Simulation summary

Task: estimate the DD-RSH-CAM result for Rh on Ga's site in GaAlSb2 in P-4m2 (an ordered alloy).
Answer: distance from the Rh atom to its nearest neighbour, Sb (charge -2) 2.57 Å and displacement of the Rh atom from the lattice site (charge -2) 0.21 Å